First-principles data

With HSE06 on r²SCAN geometries, we obtain for the P-4m2 phase of InAlP2 in which tin substitutes for 12.5% of the indium atoms (1.4×10²¹ dopants per cm³) (ordered alloy, periodically repeated neutral dopants, lattice constants fixed at the undoped r2SCAN values, no SOC) (remark: not checked against measurements) a Γ→Z conduction valley energy at fraction 0.21 relative to the conduction band edge (undoped host) of 0.135 eV, a change on doping of the conduction-band valley energy at 0.21 from Γ to Z relative to EC of -0.027 eV and an energy of the R-point conduction-band valley above the conduction-band minimum (undoped host) of 0.323 eV.